First-principles data

Crystal  Symmetry  System  Functional  Remark  Result
In₂Ga₃P₃Bi₂  R3m, no. 160  in the unit cell of In₂Ga₃As₃Bi₂  r2SCAN meta-GGA  without LO-TO splitting  highest zone-center phonon 329 cm-1
Cu₂CdGeSe₄  I-4, no. 82  in the unit cell of Cu₂ZnGeSe₄  r2SCAN meta-GGA  -  mean distance to the nearest neighbour 2.384 Å; mean distance from the Cd site to its 4 nearest neighbours 2.582 Å